{"compound": "one molybdenum atom on an unsupported 1H-phase WS2 monolayer with one sulfur vacancy on the upper side", "system": "at its adsorption site for approach from above, sheet supercell of 80 atoms", "method": "r²SCAN+rVV10", "HOMO energy relative to the vacuum level on the atom's side [eV]": -5.20, "LUMO energy referenced to vacuum at the atom-bearing face [eV]": -4.55}
{"compound": "Ni3Si", "space_group": "No. 221", "system": "silicon-site vacancy", "method": "r²SCAN + transition-state theory with r²SCAN vibrations", "remark": "this method missed its lab check on diffusion in compounds; uses lower magnetic states in which it wasn't relaxed", "log₁₀ of the defect's own diffusivity (cm²/s, not multiplied by defect concentration) at 300 °C": -19.6}
{"compound": "gas-phase reaction Si(iPr)(OMe)3 → SiH(OMe)3 + propene", "method": "PBE0-D3(BJ)", "remark": "not checked against measurements", "ΔH_298K for the reaction [kJ/mol]": 132.4, "molar reaction entropy Δ_rS_m at 298 K and 1 bar [J/(mol K)]": 180}
{"compound": "H-terminated Si(001)-(2×1)", "system": "band of the scissor of GeH2 bonded to two Si (one mode per cell) at the reacting site before the step H* + H* → H2(g) (with one atom from each of two neighbouring top atoms that aren't dimerised (SiH-H and GeH-H); each site atom also has an outer H), 2.4 nm² supercell", "method": "r²SCAN+rVV10", "remark": "not checked against measurements; this method's intensities are noisy on Si and Ge, and weak ones by twofold or more", "IR intensity per cell from the dynamic dipole normal to the surface [km/mol]": 4.7}
{"compound": "a-In–Ga–Zn–O with cation ratio In:Ga:Zn = 5:1:3", "system": "In atom (bonded to 6 O at 2.12 to 2.51 Å), no defects, quench #2", "method": "HSE06 on r²SCAN geometries", "remark": "such values missed their lab check, which had only other elements; a learned potential made the glass", "C_Q(¹¹⁵In) [MHz]": -111}
{"compound": "aqueous [Ni(C2H3O2)2(H2O)3]", "system": "octahedral, triplet, ligand bound by 3 carboxyl O; ligand, in any protonation state: acetate", "method": "B3LYP-D4/C-PCM with 12 explicit outer waters", "⟨r(Ni–O_carboxyl)⟩ [Å]": 2.127, "d_avg(Ni–OH₂) [Å]": 2.081, "no. of H-bonds donated to outer H₂O": 5, "number of HOH···solute hydrogen bonds from the outer waters": 8}
{"compound": "reaction RhCl(PF3)2(g) + 1/6 Al(CH3)3(g) → Rh(s) + 1/6 AlCl3(g) + 2 PF3(g) + 1/2 CH3Cl(g)", "method": "r²SCAN+rVV10//rev-vdW-DF2", "remark": "this method missed its lab check, putting depositions too far uphill", "ΔEel for the reaction [eV]": -0.05, "Gibbs reaction energy at 200 °C, all gases at 1 bar each [eV]": -1.13, "Gibbs reaction energy at 300 °C, all gases at 1 bar each [eV]": -1.33, "Gibbs reaction energy at 400 °C, all gases at 1 bar each [eV]": -1.53}
{"compound": "the gas-phase dissociative electron attachment e⁻ + HfF4(CO) → HfF3(CO) + F⁻", "method": "B2GP-PLYP-D3(BJ)//ωB97X-D3(BJ)", "remark": "not checked against measurements", "minimum energy thermochemically required for the reaction at 0 K [eV]": 3.26}
{"compound": "Ir2ZnB2", "space_group": "No. 139", "system": "DFT-r2SCAN optimised crystal structure", "method": "r²SCAN+SOC", "ρ₀λ product along a (constant mean free path approximation) [×10⁻¹⁶ Ω m²]": 32.7, "ρ₀λ product along c (constant mean free path approximation) [×10⁻¹⁶ Ω m²]": 157, "ρ×λ figure of merit (constant mean free path, from the isotropic average of the conductivity tensor) [×10⁻¹⁶ Ω m²]": 44.4}
{"compound": "wurtzite InN", "space_group": "No. 186", "system": "indium-site germanium, charge +1, defect conc. 1E20 cm-3, w/o free-carrier scattering", "method": "r²SCAN + T-matrix and Boltzmann transport", "remark": "this method missed its lab check on dopants that give free carriers; the defect's scattering is probably a little low", "phonon thermal conductivity normal to the c-axis at 300 K [W/(m K)]": 67.6, "lattice contribution to the thermal conductivity in the c direction at 300 K [W/(m K)]": 72.0}
{"compound": "Mo(CO)6/Mo(321)", "method": "rev-vdW-DF2", "remark": "this method missed its lab check; some starts fell apart, so it may be short-lived", "ΔE_ads (negative for stable adsorption) [eV]": -5.35, "formation energy relative to Mo(s), CH4(g), H2O(g) and H2(g) [eV]": 6.08}
{"compound": "clean (0001) facet of Ru", "system": "HfCl4 adsorbed on a full inhibitor layer of 1-hexyne (bound by BuCCH → C6H9* + ½ H2; 6.3 per nm²), 1.57 nm² surface unit cell", "method": "rev-vdW-DF2//r²SCAN+rVV10", "remark": "not checked against measurements", "molecular E_ads, negative for exothermic adsorption [eV]": -0.29}